DFT results

HISS predicts that Sr2Mn2OSe2F2 (I4/mmm) has a magnetic moment of 0.00 μB per atom.
DFT-r2SCAN predicts that BaO₄Y₂ (Fd-3m, cubic) has a V/N of 17.6 Å^3/atom.